{"formula": "Pd3AgTe", "sg": "P21/m", "case": "(010) surface, 7.1 Å film", "xc": "GGA-PBEsol", "work function [eV]": 4.8}
{"formula": "(101) GeRu5Ti4 surface", "sg": "P4/mmm, tetragonal", "case": "6.0 Å thick film", "xc": "r²SCAN", "work function [eV]": 3.7}
{"formula": "(10-10) AsCa surface", "sg": "P-62m, hexagonal", "case": "18.0 Å thick film", "xc": "DFT-LDA", "work function [eV]": 3.0}
{"formula": "AuCuSnBi", "sg": "P3m1", "case": "(11-20) surface, 8.7 Å film", "xc": "DFT-LDA", "work function [eV]": 4.6}